Task: estimate the LAK on r²SCAN geometries result for an In atom (bonded to 5 O at 2.07 to 2.24 Å) in melt-quenched amorphous InGaZnO4 (quench rate 3 K/ps) (defect-free, quenched sample 2) (remark: such values missed their lab check, which had only other elements; a learned potential made the glass).
Answer: ¹¹⁵In quadrupolar coupling constant C_Q -198 MHz

Task: estimate the LAK on r²SCAN geometries result for an In atom (bonded to 5 O; 2.65 Å from the defect) at interstitial H (charge +1; as a hydroxyl; nearest metals In at 2.6 Å, In at 2.6 Å, In at 2.7 Å, In at 3.1 Å and In at 3.3 Å) in amorphous In2O3 (remark: such values missed their lab check, which had only other elements; a learned potential made the glass).
Answer: ¹¹⁵In quadrupolar coupling constant C_Q -337 MHz

Q: What does r²SCAN give for an In atom (bonded to 6 O; 3.15 Å from the defect) at interstitial H (charge +1; as a hydroxyl; nearest metals Ga at 2.4 Å, In at 2.5 Å, Zn at 2.6 Å, In at 2.6 Å and Zn at 3.0 Å) in a-InGaZnO (In:Ga:Zn = 2:1:1) (remark: such values missed their lab check, which had only other elements; a learned potential made the glass)?
A: The ¹¹⁵In quadrupolar coupling constant C_Q is 165 MHz and the EFG asymmetry parameter η is 0.61.

Q: What does r²SCAN give for an In atom (bonded to 6 O at 2.14 to 2.21 Å) in amorphous In-Ga-O with In:Ga = 2:1 (defect-free, quenched sample 2) (remark: such values missed their lab check, which had only other elements; a learned potential made the glass)?
A: The ¹¹⁵In quadrupolar coupling constant C_Q is -91 MHz and the EFG asymmetry parameter η is 0.88.

Task: estimate the r²SCAN result for an In atom (bonded to 6 O at 2.07 to 2.56 Å) in a-InGaZnO (In:Ga:Zn = 2:1:2) (defect-free, quenched sample 1) (remark: such values missed their lab check, which had only other elements; a learned potential made the glass).
Answer: ¹¹⁵In quadrupolar coupling constant C_Q -226 MHz and EFG asymmetry parameter η 0.67

Task: estimate the LAK on r²SCAN geometries result for an In atom (with a share of the trapped electrons; neighbours O at 2.27, 2.31, 2.38 and 2.49 Å; nearest metal Ga at 2.88 Å; 3.28 Å from the defect) at an O vacancy holding one H (charge -1; as H on metal; the missing O was bonded to 3 Ga and 1 Zn; nearest metals Ga at 2.0 Å, Ga at 2.2 Å, Ga at 2.4 Å, Zn at 2.4 Å and Ga at 3.0 Å) in a-InGaZnO (In:Ga:Zn = 1:3:2) (remark: such values missed their lab check, which had only other elements; a learned potential made the glass; it may ionize in a larger cell; metals trap two of the electrons, and in HSE06 such forms are almost never as stable as charge +1; includes a lasting rearrangement of the glass; the sign means little, as η is near 1).
Answer: ¹¹⁵In quadrupolar coupling constant C_Q 164 MHz and EFG asymmetry parameter η 0.95

Q: What does LAK on r²SCAN geometries give for an In atom (bonded to 5 O and 1 H; to 6 O without the defect; 2.29 Å from the defect) at an O vacancy holding one H (charge -1; as H on metal; the missing O was bonded to 3 In and 1 Ga; nearest metals Ga at 2.0 Å, In at 2.3 Å, In at 2.3 Å, In at 2.8 Å and Zn at 3.5 Å) in a-InGaZnO (In:Ga:Zn = 3:2:1) (remark: such values missed their lab check, which had only other elements; a learned potential made the glass; it may ionize in a larger cell; metals trap two of the electrons, and in HSE06 such forms are almost never as stable as charge +1; includes a lasting rearrangement of the glass)?
A: The ¹¹⁵In quadrupolar coupling constant C_Q is 189 MHz.

Q: What does HSE06 on r²SCAN geometries give for an In atom (bonded to 5 O; 3.89 Å from the defect) at an O vacancy holding one H (charge +1; as H on metal; the missing O was bonded to 3 In; nearest metals In at 2.0 Å, In at 2.2 Å, In at 2.5 Å, Ga at 3.4 Å and In at 3.4 Å) in amorphous In-Ga-O with In:Ga = 1:1 (remark: such values missed their lab check, which had only other elements; a learned potential made the glass)?
A: The ¹¹⁵In quadrupolar coupling constant C_Q is 236 MHz.

Q: What does HSE06 on r²SCAN geometries give for an In atom (with a share of the trapped electrons; neighbours O at 2.11, 2.17, 2.28 and 2.58 Å; nearest metal In at 2.79 Å; 2.97 Å from the defect) at an O vacancy holding one H (charge -1; as H on metal; the missing O was bonded to 3 In and 1 Ga; nearest metals Ga at 1.6 Å, In at 2.3 Å, In at 2.6 Å, In at 3.0 Å and In at 3.6 Å) in amorphous In-Ga-O with In:Ga = 3:1 (remark: such values missed their lab check, which had only other elements; a learned potential made the glass; it may ionize in a larger cell; metals trap two of the electrons, and in HSE06 such forms are almost never as stable as charge +1)?
A: The ¹¹⁵In quadrupolar coupling constant C_Q is 265 MHz and the EFG asymmetry parameter η is 0.78.

Q: What does HSE06 on r²SCAN geometries give for an In atom (bonded to 6 O; 3.16 Å from the defect) at interstitial H (charge -1; as H on metal; nearest metals Zn at 1.6 Å, In at 2.1 Å, Zn at 2.6 Å, Zn at 2.7 Å and Zn at 3.1 Å) in a-InGaZnO (In:Ga:Zn = 3:1:2) (remark: such values missed their lab check, which had only other elements; a learned potential made the glass; usually not the lowest form at this charge)?
A: The ¹¹⁵In quadrupolar coupling constant C_Q is -375 MHz.

Q: What does LAK on r²SCAN geometries give for an In atom (bonded to 5 O; 3.12 Å from the defect) at interstitial H (charge -1; as a hydroxyl; nearest metals Zn at 2.6 Å, In at 2.7 Å, In at 2.8 Å, Zn at 2.9 Å and In at 3.1 Å) in amorphous In-Zn-O with In:Zn = 2:1 (remark: such values missed their lab check, which had only other elements; a learned potential made the glass; it may ionize in a larger cell; metals trap two of the electrons, and in HSE06 such forms are almost never as stable as charge +1)?
A: The ¹¹⁵In quadrupolar coupling constant C_Q is 204 MHz.

Q: What does r²SCAN with semicore states give for an In atom (bonded to 6 O at 2.06 to 2.23 Å) in amorphous In-Zn-O with In:Zn = 1:1 (defect-free, quenched sample 1) (remark: such values missed their lab check, which had only other elements; a learned potential made the glass)?
A: The ¹¹⁵In quadrupolar coupling constant C_Q is 151 MHz.

Q: What does r²SCAN give for an In atom (with a share of the trapped electrons; neighbours O at 2.14, 2.16, 2.20 and 2.34 Å; nearest metal In at 3.08 Å; 3.84 Å from the defect) at interstitial H (charge -1; as a hydroxyl; nearest metals In at 2.7 Å, In at 2.8 Å, In at 2.8 Å, In at 2.8 Å and In at 2.9 Å) in amorphous In-Zn-O with In:Zn = 5:1 (remark: such values missed their lab check, which had only other elements; a learned potential made the glass; metals trap two of the electrons, and in HSE06 such forms are almost never as stable as charge +1; includes a lasting rearrangement of the glass)?
A: The ¹¹⁵In quadrupolar coupling constant C_Q is 152 MHz and the EFG asymmetry parameter η is 0.20.

Q: What does LAK on r²SCAN geometries give for an In atom (bonded to 4 O at 2.03 to 2.07 Å) in a-InGaZnO (In:Ga:Zn = 4:2:3) (defect-free, quenched sample 6) (remark: such values missed their lab check, which had only other elements; a learned potential made the glass)?
A: The ¹¹⁵In quadrupolar coupling constant C_Q is 51 MHz.

Q: What does LAK on r²SCAN geometries give for an In atom (neighbours O at 2.06, 2.12, 2.13, 2.19 and 2.24 Å; nearest metal In at 3.23 Å; 2.27 Å from the defect) at an O vacancy (charge +2; the missing O was bonded to 3 In and 1 Zn; nearest metals Zn at 2.3 Å, In at 2.3 Å, In at 2.4 Å, In at 2.7 Å and Zn at 3.1 Å) in a-InGaZnO (In:Ga:Zn = 10:1:1) (remark: such values missed their lab check, which had only other elements; a learned potential made the glass; the sign means little, as η is near 1)?
A: The ¹¹⁵In quadrupolar coupling constant C_Q is 95 MHz and the EFG asymmetry parameter η is 0.97.

Task: estimate the HSE06 on r²SCAN geometries result for an In atom (bonded to 6 O; 3.09 Å from the defect) at interstitial H (charge -1; as a hydroxyl; nearest metals Zn at 2.6 Å, In at 2.8 Å, In at 2.9 Å, In at 3.1 Å and In at 3.1 Å) in a-InGaZnO (In:Ga:Zn = 5:1:3) (remark: such values missed their lab check, which had only other elements; a learned potential made the glass; metals trap two of the electrons, and in HSE06 such forms are almost never as stable as charge +1; includes a lasting rearrangement of the glass).
Answer: ¹¹⁵In quadrupolar coupling constant C_Q -294 MHz

Q: What does HSE06 on r²SCAN geometries give for an In atom (bonded to 5 O; 3.52 Å from the defect) at an O vacancy (charge +2; the missing O was bonded to 3 In; nearest metals In at 2.6 Å, In at 2.6 Å, In at 2.7 Å, In at 3.1 Å and In at 3.5 Å) in amorphous In-Ga-Zn oxide (In:Ga:Zn = 3:1:1) (remark: such values missed their lab check, which had only other elements; a learned potential made the glass)?
A: The ¹¹⁵In quadrupolar coupling constant C_Q is -178 MHz.

Task: estimate the r²SCAN result for an In atom (bonded to 6 O; 3.54 Å from the defect) at interstitial H (charge +1; as a hydroxyl; nearest metals In at 2.4 Å, In at 2.8 Å, In at 2.8 Å, In at 2.9 Å and Ga at 3.0 Å) in a-InGaZnO (In:Ga:Zn = 4:1:1) (remark: such values missed their lab check, which had only other elements; a learned potential made the glass).
Answer: ¹¹⁵In quadrupolar coupling constant C_Q 226 MHz and EFG asymmetry parameter η 0.88

Q: What does HSE06 on r²SCAN geometries give for an In atom (bonded to 5 O; to 6 O without the defect; 2.41 Å from the defect) at an O vacancy (charge +2; the missing O was bonded to 2 In and 2 Zn; nearest metals Zn at 2.3 Å, In at 2.4 Å, Zn at 2.5 Å, In at 2.6 Å and Zn at 3.0 Å) in amorphous In-Ga-Zn oxide (In:Ga:Zn = 5:1:6) (remark: such values missed their lab check, which had only other elements; a learned potential made the glass)?
A: The ¹¹⁵In quadrupolar coupling constant C_Q is 197 MHz.

Task: estimate the HSE06 on r²SCAN geometries result for an In atom (with a share of the trapped electrons; neighbours O at 2.14, 2.19 and 2.20 Å; nearest metal Zn at 2.86 Å; 1.7 Å from the defect) at an O vacancy (charge 0; the missing O was bonded to 1 In and 3 Zn; nearest metals In at 1.7 Å, Zn at 1.8 Å, Zn at 1.9 Å, Zn at 2.3 Å and Zn at 3.4 Å) in amorphous In-Zn-O with In:Zn = 1:3 (remark: such values missed their lab check, which had only other elements; a learned potential made the glass).
Answer: ¹¹⁵In quadrupolar coupling constant C_Q -294 MHz and EFG asymmetry parameter η 0.08

Q: What does r²SCAN give for an In atom (bonded to 6 O; 3.30 Å from the defect) at interstitial H (charge +1; as a hydroxyl; nearest metals Zn at 2.5 Å, In at 2.6 Å, Ga at 2.7 Å, In at 2.8 Å and Zn at 2.9 Å) in a-InGaZnO (In:Ga:Zn = 1:1:4) (remark: such values missed their lab check, which had only other elements; a learned potential made the glass; the sign means little, as η is near 1)?
A: The ¹¹⁵In quadrupolar coupling constant C_Q is 109 MHz and the EFG asymmetry parameter η is 0.92.

Q: What does HSE06 on r²SCAN geometries give for an In atom (bonded to 6 O; 3.72 Å from the defect) at interstitial H (charge +1; as a hydroxyl; nearest metals Ga at 2.5 Å, Ga at 2.5 Å, Ga at 2.7 Å, Ga at 2.7 Å and Ga at 2.8 Å) in a-InGaZnO (In:Ga:Zn = 1:4:1) (remark: such values missed their lab check, which had only other elements; a learned potential made the glass)?
A: The ¹¹⁵In quadrupolar coupling constant C_Q is -259 MHz.